Simulation summary

Cu1 In1 S1 Se1(11-20) slab (space group R3m), 8.0 Å film
functional: RPBE
electron affinity: 4.08 eV

Al1 La1 O3(100) slab (space group I4/mcm), 10.8 Å film
functional: HSE06@PBE
electron affinity: 1.84 eV

S1 Se1 Zn2(100) slab (space group Pmn21), 5.8 Å film
functional: PBE+U
electron affinity: 3.39 eV

PbFI (space group P4/nmm), sheet, 2 layers
functional: rev-vdW-DF2
electron affinity: 4.53 eV

Hf1 S2 Se2 Zr1 (space group Cm), atomically thin sheet, 1 layer
functional: optB88-vdW
electron affinity: 5.30 eV

CuPt-ordered In2PAs (space group R3m), (11-20) surface, 6.3 Å film
functional: DFT-PBEsol
electron affinity: 4.64 eV

Bi2 Te3, atomically thin sheet
functional: DFT-PBEsol
electron affinity: 4.43 eV

monoclinic InGaO3(100) slab, 19.4 Å film
functional: PBEsol+D3(BJ)
electron affinity: 5.23 eV